We ran LAK on r²SCAN geometries on an O atom (bonded to 2 In, 1 Ga and 1 Zn; 3.42 Å from the defect) at interstitial H (charge +1; as a hydroxyl; nearest metals In at 2.6 Å, In at 2.7 Å, Ga at 3.0 Å, Ga at 3.1 Å and Zn at 3.1 Å) in amorphous InGaZnO4 of low density (5.24 g/cm³) (remark: such values missed their lab check; a learned potential made the glass) and found that its oxygen-17 quadrupolar coupling C_Q is -2.37 MHz.